DFT results

Calculations on a sheet of TiMo4S8Se2 (Cm) (1 layer) with r²SCAN (remark: doubtful) yield an electron affinity of 5.78 eV.
Calculations on the (10-11) surface of SrCu2Se2 (P-3m1) (9.5 Å film) with WC yield an electron affinity of 2.99 eV.
With HSE06, we obtain for a two-dimensional crystal of InNbO3 (R-3, no. 148) (layer count 2) an electron affinity of 3.09 eV.
Calculations on a (11-20)-oriented film of BaZnGe (with a thickness of about 9 Å) with r²SCAN yield an electron affinity of 2.85 eV.
With HSE03, we obtain for the (10-10) RbAgF2 surface (R-3m, no. 166) (4.7 Å thick film) an electron affinity of 2.14 eV.
Calculations on the (11-20) RbZnP surface (P6_3/mmc, no. 194) (10.1 Å thick film) with PBEsol yield an electron affinity of 2.44 eV.
With HSE12s, we obtain for the (110) HfSnS3Se surface (Imm2, no. 44) (5.2 Å thick film) an electron affinity of 4.52 eV.
With HSE06, we obtain for the (010) distrontium silicate surface (Fddd, no. 70) (12.7 Å thick film) an electron affinity of 1.99 eV.